Computed values

r2SCAN run on YRhIrGe2 [I-4m2] finished: density of states at the Fermi level = 0.39 per eV per atom